Computed values

Calculations on the reaction HfH(cyclo[CCHCHCHCH])(NH)* → HfH(cyclo[CCHCHCHCH])* + NH* on Hf/N-terminated HfN(100) with r2SCAN+rVV10//rev-vdW-DF2 (remark: this method puts whole depositions too far uphill) yield a reaction energy (each species adsorbed separately) of 1.97 eV.

With r2SCAN+rVV10//rev-vdW-DF2, we obtain for the dissociation of adsorbed HCOOH into adsorbed COOH and H on Rh(111) with 1.3 preadsorbed Cp ligands per nm² (surface cell area 1.57 nm²) (remark: not checked against measurements; the slab's lower magnetic state isn't used) a reaction energy (each species adsorbed separately) of -0.88 eV.

With RPBE//rev-vdW-DF2, we obtain for the reaction Cu(hfac)* → Cu(CF3C(O)CC(CF3)O)* + H* on Al/Cu-terminated θ-CuAl2(101) (hfac: hexafluoroacetylacetonate) (remark: this method puts whole depositions too far uphill) a reaction energy (each species adsorbed separately) of 0.46 eV.

Calculations on the reaction Zr(CH3)Cp2Cl* → ZrCp2Cl* + CH3* on Al-terminated D023-ZrAl3(110) with r2SCAN+rVV10//rev-vdW-DF2 (remark: this method puts whole depositions too far uphill) yield a reaction energy (each species adsorbed separately) of -0.55 eV.

With RPBE//r2SCAN+rVV10, we obtain for the etch step (*Si)2(*SiH)SiH + F2(g) → (*Si)(*SiH)SiHF + *SiF (F2 breaking the Si-Si back bond; biaxially strained by -2%) on Si(100)-(2×1), with one H on each dimer atom (1.14 nm² cell) (remark: not checked against measurements) a reaction energy (from the separated reactants to the product) of -5.89 eV.